Computed values

- bare Cu(111) versus amorphous SiO2 with 4.1 OH per nm², initial uptake of (tert-butylimido)tris(dimethylamido)tantalum with no inhibitor, precursor at 10 Pa: transition-state theory on optB88-vdW//r2SCAN+rVV10 (no better than guessing on published processes) (remark: r2SCAN+rVV10 missed its lab check on sticking probabilities; first steps on ideal surfaces, not a film's selectivity; one patch of a glass that a learned potential made; the slab has a lower form; this approach missed its lab check on selectivity; uptake on Cu(111) may be too high) log10 of the Cu(111)/SiO2 uptake rate ratio at 150 °C -0.7